Fe2AlGe (space group I4/mmm) was studied in r2SCAN meta-GGA, where its formation energy equals 0.0 eV/atom. Within r2SCAN+U, RuV2O6 (space group Pc) is found to have a formation energy of -2.1 eV/atom. ScB3O6 (space group P63/mmc) was studied in r2SCAN+U, where its formation energy equals -2.9 eV/atom. Co2VO5 (space group C2/c) was studied in r2SCAN+U, where its formation energy equals -1.7 eV/atom. Within r2SCAN meta-GGA, CoAlB (space group Amm2) is found to have a formation energy of -0.3 eV/atom. Within r2SCAN meta-GGA, Nb3B (space group Cmcm) is found to have a formation energy of -0.3 eV/atom. Within r2SCAN meta-GGA, ZrGaSi2 (space group Imma) is found to have a formation energy of -0.4 eV/atom. Within r2SCAN meta-GGA, Fe3RhGe4 (space group R3) is found to have a formation energy of 0.0 eV/atom. Within r2SCAN meta-GGA, ZnBeWMoN4 (space group Pm) is found to have a formation energy of -0.7 eV/atom. MgFeHfVO6 (space group R3) was studied in r2SCAN+U, where its formation energy equals -2.8 eV/atom. Within r2SCAN+U, CrTiO4 (space group Cc) is found to have a formation energy of -2.6 eV/atom. Within r2SCAN meta-GGA, GaO (space group Pbca) (no spin) is found to have a formation energy of -1.8 eV/atom. GaSbS3 (space group Pnma) was studied in optB86b-vdW, where its formation energy equals -0.5 eV/atom. Within r2SCAN meta-GGA, CuSiO3 (space group Pnma) is found to have a formation energy of -2.0 eV/atom. Within r2SCAN+rVV10, BiNbO5 (space group Immm) is found to have a formation energy of -1.7 eV/atom. GeIr2O5 (space group Cmcm) was studied in r2SCAN meta-GGA, where its formation energy equals -1.0 eV/atom.